DFT results

vdW-DF-cx run on Na1 O7 P2 Y1 (P2₁), germanium substitutional on phosphorus (site 1 of 2), 1-in-8 replacement (remark: doubtful: it includes the strain energy of another functional's geometry) finished: substitution energy = 4.90 eV
r2SCAN+rVV10 run on α-PbO2-type GeO2 (Pbcn), Pb substituting for Ge, 1 in 8 finished: substitution energy = 3.62 eV
DFT (r2SCAN) run on Al1 La1 Ni1 (P2₁/c), tin substitutional on aluminum, 1-in-8 replacement finished: substitution energy = -0.39 eV
r2SCAN+SOC run on Ge7 Sn5 (P4̄m2), indium substitutional on germanium (site 4 of 4), 1-in-14 replacement (remark: doubtful: it includes the strain energy of another functional's geometry) finished: substitution energy = 0.27 eV
vdW-DF2 run on Hg4 S1 Se3 (Pmn2₁), chlorine substitutional on selenium (site 1 of 2), 1-in-12 replacement (remark: doubtful: it includes the strain energy of another functional's geometry) finished: substitution energy = -0.62 eV
DFT (PBEsol) run on C2 Si1 Ti2 W1 (P6₃/mmc), tin substitutional on silicon, 1-in-8 replacement finished: substitution energy = 0.55 eV
DFT (PBEsol) run on Hf3Ge2 (P4/mbm), Ca substituting for Hf (4-fold site), 1 in 18 finished: substitution energy = 1.56 eV
hybrid DFT (HSE06) run on Ca2 O4 Sn1 (Pbam), scandium substitutional on calcium, 1-in-8 replacement (remark: doubtful: it includes the strain energy of another functional's geometry) finished: substitution energy = 0.53 eV
hybrid DFT (HSE06) run on Ag4CdGe2S7 (Cc), Ca substituting for Ag (site 4 of 4), 1 in 8 (remark: doubtful: it includes the strain energy of another functional's geometry) finished: substitution energy = -2.31 eV
hybrid DFT (HSE06) run on Au2 In7 Sr3 (C2/m), tin substitutional on indium (7-fold site), 1-in-21 replacement finished: substitution energy = 0.04 eV
MACE-MPA-0 (machine-learned potential) run on Cd3 Hg2 Mg1 S6 (Cm), gold substitutional on mercury (site 1 of 2), 1-in-6 replacement finished: substitution energy = 0.83 eV
DFT (r2SCAN) run on Bi2 Mn1 O6 Zn1 (R3), mercury substitutional on zinc, 1-in-4 replacement finished: substitution energy = 3.51 eV
rev-vdW-DF2 run on Au1 Sb2 Sn3 (I4/mmm), magnesium substitutional on tin (next to 4 Au and 2 Sb), 1-in-15 replacement (remark: doubtful: it includes the strain energy of another functional's geometry) finished: substitution energy = -0.27 eV
PET-OMat-S (machine-learned potential) run on Ge2 Si3 Sn2 (P1), antimony substitutional on silicon (site 5 of 6), 1-in-12 replacement finished: substitution energy = 0.48 eV
DFT (r2SCAN) run on Ge3 Si1 (R3̄), arsenic substitutional on silicon, 1-in-16 replacement finished: substitution energy = 0.05 eV
DFT (PBEsol) run on InAl3P2As2 (P3m1), S substituting for P (next to 1 Al and 3 In), 1 in 18 finished: substitution energy = 0.08 eV
DFT (PBEsol) run on La1 Ni4 Y2 Zn2 (C2/m), gadolinium substitutional on lanthanum, 1-in-4 replacement finished: substitution energy = -0.08 eV
r2SCAN+rVV10 run on As1 In5 P2 Sb2 (F222), germanium substitutional on indium (next to 4 Sb), 1-in-15 replacement finished: substitution energy = 1.18 eV
SOGGA run on O1-NiO2 (P-3m1), Se substituting for O, 1 in 18 (remark: doubtful: it includes the strain energy of another functional's geometry) finished: substitution energy = 0.92 eV
TM run on Cu3Au-type TaIr₃, zirconium substitutional on tantalum, 1-in-8 replacement (remark: doubtful: it includes the strain energy of another functional's geometry) finished: substitution energy = -0.34 eV
r2SCAN+rVV10 run on Mg2 Rh1 Sn1 (P6₃/mmc), nickel substitutional on rhodium, 1-in-8 replacement finished: substitution energy = 0.81 eV
SOGGA run on Al1 As3 Ga1 In1 (P3m1), tin substitutional on arsenic (next to 1 Al and 3 Ga), 1-in-12 replacement finished: substitution energy = 1.37 eV
DFT (PBEsol) run on Cr2 Ge1 Se6 V1 (R3), bismuth substitutional on germanium, 1-in-4 replacement finished: substitution energy = 0.31 eV
hybrid DFT (HSE06) run on β-HfMo₂O₈, tungsten substitutional on molybdenum, 1-in-8 replacement (remark: doubtful) finished: substitution energy = -0.74 eV
r2SCAN+D4 run on Ga1 In1 S2 (I4/mcm), mercury substitutional on gallium, 1-in-8 replacement finished: substitution energy = 2.31 eV
hybrid DFT (HSE06) run on Ni4 Pd1 V1 (F4̄3m), gold substitutional on palladium, 1-in-4 replacement finished: substitution energy = 0.36 eV
DFT (PBEsol) run on Al2 Pd1 (Fm3̄m), antimony substitutional on palladium, 1-in-16 replacement (remark: doubtful) finished: substitution energy = 1.86 eV
DFT (r2SCAN) run on Hf1 S2 Se6 Sn3 (Pm), chlorine substitutional on sulfur (next to 3 Sn), 1-in-8 replacement (remark: doubtful: it includes the strain energy of another functional's geometry) finished: substitution energy = -0.83 eV
hybrid DFT (HSE06) run on RuNiCu2Al4 (Amm2), Si substituting for Al (site 1 of 2), 1 in 16 (remark: doubtful: it includes the strain energy of another functional's geometry) finished: substitution energy = 0.76 eV
MACE-MPA-0 (machine-learned potential) run on Al1 Ca1 Ga1 S4 (C2/c), zinc substitutional on gallium, 1-in-6 replacement finished: substitution energy = 0.31 eV
vdW-DF2 run on Br1 Cd1 Sb1 Sr1 (R3̄m), selenium substitutional on antimony, 1-in-8 replacement (remark: doubtful: it includes the strain energy of another functional's geometry) finished: substitution energy = -0.73 eV
hybrid DFT (HSE06) run on Ca2 Cu4 P1 Si3 (P4mm), carbon substitutional on phosphorus, 1-in-4 replacement finished: substitution energy = 3.38 eV